Fe(SO4)F [C2/c] by r2SCAN+U => theoretical lowest direct bandgap 2.75 eV
Hg2WSe2 [R3m] by HSEsol => theoretical lowest direct bandgap 0.92 eV, volumetric mass density 10.95 g/cc, signed distance to the hull of all other phases (positive above) 40 meV per atom
LiCuBr2 [R-3m] by HSE06+D3 => theoretical lowest direct bandgap 4.33 eV, volumetric mass density 3.99 g/cc, signed distance to the hull of all other phases (positive above) 112 meV per atom
SrCa2Br6 [P-31m] by PBE => theoretical lowest direct bandgap 4.77 eV